First-principles data

With DFT (PBEsol), we obtain for GeSiO<sub>4</sub> (Cmmm) (+2% isotropic strain within the (001) plane) a calculated smallest direct gap of 2.800 eV.